Simulation summary

r²SCAN+rVV10 predicts that the (010) surface plane of triclinic C30H28CuN8O6S2 (space group #2) (terminated by S over C, N, H (out of H2N), Cu, C, HN (out of H2N) and C, from the bulk band edges) has an electron affinity of 4.85 eV. r²SCAN with HSE06 band edges gives P vacancy in RbNaZn2P2 (space group P-3m1) (remark: further charges may be stable) a transition level above valence band (+2/+1) of 0.30 eV, a transition level below conduction band (+2/+1) of 1.32 eV, a transition level above valence band (+1/-1) of 1.16 eV, a transition level below conduction band (+1/-1) of 0.45 eV, a transition level above valence band (-1/-2) of 1.21 eV and a transition level below conduction band (-1/-2) of 0.41 eV.